tetragonal La₂Pd₄As₃Te (P4̄m2, #115)
functional: r2SCAN
400–700 nm absorption cross section per volume of a sphere in water in the small-particle limit: 18 μm²/μm³
700–1350 nm absorption cross section per volume of a sphere in water in the small-particle limit: 8.5 μm²/μm³

monoclinic Cs₂RbTbCl₆ (P2₁/c, #14)
functional: HSE06
remark: 4f levels left out
computed minimum direct energy gap: 6.86 eV

orthorhombic Fe₂PdAl₂B₂ (Cmmm, #65)
functional: r2SCAN
bulk modulus: 200 GPa

Ca3Fe4Mo6O24 (P-1)
functional: r²SCAN+U
heat of formation: -2.1 eV atom⁻¹